Formula; Symmetry; Case; Method; Result
InSb₂S₄Cl; C2/m; holes; HSE06 with spin–orbit coupling; "highest power factor over relaxation time (300 K) 8.2 ×10¹⁰ W/(m K² s); highest power factor over relaxation time (600 K) 21 ×10¹⁰ W/(m K² s); highest power factor over relaxation time (900 K) 33 ×10¹⁰ W/(m K² s)"
K₂B₂S₇; C2/c; temp. 300 K; DFT (r2SCAN); "median speed (heat carriers along the worst direction) 1.4 km/s; median lifetime (heat carriers along the worst direction) 8.8 ps"